Simulation summary

| crystal | space group | method | bulk modulus B$_0$ [GPa] |
|---|---|---|---|
| CuHfPt$_2$ | #139 | DFT (r2SCAN) | 216 |
| Ir$_4$Sc$_3$Zn | #123 | DFT (r2SCAN) | 190 |
| Nb6IrAu | Pm-3 | DFT (r2SCAN) | 214 |
| MgRh$_2$Te | #123 | DFT (r2SCAN) | 146 |
| F$_3$N$_2$Pd$_2$ | #12 | r²SCAN+rVV10 | 32 |
| La2Ni2Al3 | C2/m | DFT (r2SCAN) | 82 |
| Ni$_4$Pt$_7$ | #2 | DFT (r2SCAN) | 228 |
| Ga$_3$Ir$_2$Ti$_3$ | #189 | DFT (r2SCAN) | 163 |
| FeOSSn | #129 | DFT (r2SCAN) | 61 |
| C$_{26}$H$_{38}$N$_6$S$_2$ | #2 | r²SCAN+rVV10 | 12 |
| CaNi5Ge2 | Immm | DFT (r2SCAN) | 133 |
| BaCaRhIn2 | P4/mmm | DFT (r2SCAN) | 51 |
| Ag$_3$FO | #12 | DFT (r2SCAN) | 78 |
| As$_2$Sc$_5$Se$_2$ | #64 | DFT (r2SCAN) | 80 |
| BaSb$_2$Zr | #166 | r²SCAN+rVV10 | 55 |
| RuP3O9 | C2/c | DFT (r2SCAN) | 73 |
| La$_3$Si$_5$ | #63 | DFT (r2SCAN) | 78 |
| BiMg$_6$Sn$_5$ | #71 | DFT (r2SCAN) | 50 |
| Ni5InP | P4/mmm | DFT (r2SCAN) | 189 |
| La$_2$Pd$_6$Sb$_3$ | #189 | DFT (r2SCAN) | 98 |
| AgSnTi$_6$ | #187 | DFT (r2SCAN) | 110 |
| K4Ni3O6 | P1 | r²SCAN+U | 42 |
| RhZr$_4$ | #87 | DFT (r2SCAN) | 113 |
| Y6SnSe2S3 | C2/m | DFT (r2SCAN) | 82 |